Calculated properties

When NaNbTe2 (P63/mmc) is calculated with PET-MAD, Reuss's bound at 300 K (on a structure that the potential relaxed and DFT didn't), the KR (300 K, MLIP) is 45 GPa.